First-principles data

Sr2PtO2H2S2 in C2/m, No. 12; r2SCAN; shear modulus: 14 GPa; Young's modulus: 39 GPa
PbAg2Te3 in P-3m1, No. 164; r²SCAN+rVV10; calculated band gap: 0.00 eV
Cs8Zn8Mo12O49 in P1, No. 1; HSE06; calculated band gap: 4.84 eV
Cu4S3 (100) in P21212, No. 18; r2SCAN; surface energy: 0.48 J/m2
Al3SbTe3 in Pna21, No. 33; r²SCAN+rVV10; energy of formation: -0.42 eV/atom
In5Zr2Te2 in I4/mmm, No. 139; r²SCAN+rVV10; density: 7.50 g/cm³; energy above competing phases: 62 meV/atom; cohesive energy: 3.79 eV/atom; states at Fermi level: 0.21 per eV per atom
Na12BiNb3O16 in R3m; r2SCAN; energy of formation: -2.20 eV/atom
TcW7Mg23AgO48 in P1, No. 1; r²SCANh; volume: 10.2 Å³/atom
TaK3S4 in Pnma, No. 62, H(i); the study of a defect in HSE06 (on r²SCAN+rVV10's structures); interstitial hydrogen's donor level below the conduction-band bottom, by HSE06: 1.47 eV; defect's acceptor level by HSE06, above the valence-band top: 2.25 eV; defect's deepest level by HSE06, from the nearer band edge: 1.47 eV
ScPb5NaO12 in P21/m, No. 11; r²SCAN+rVV10; volume: 14.4 Å³/atom
Ni3Ge3V2O12 in I212121; r²SCAN+U; bulk modulus: 186 GPa
Ir4YCsGe2Si2 in P4/mmm, No. 123; r2SCAN; bulk modulus: 74 GPa
gadolinium aluminum garnet in Ia-3d, No. 230; r²SCAN (on a learned potential's structures, which DFT didn't relax again where its forces were small, with any size correction from that potential's own relaxations); migration barrier for interstitial H in all three directions: 0.54 eV
Ho2Ge2O7 in Fd-3m, (331) surface; r2SCAN (remark: may be polar); surface energy: 1.63 J/m2
CsSr3Pd8Ge2As6 in P4/mmm; PBEsol; density: 7.34 g/cm³; energy above competing phases: 54 meV/atom; states at Fermi level: 0.50 per eV per atom
In6Sc7CsTe14 in R-3, No. 148; r²SCAN+rVV10; net moment: 0.00 μB/atom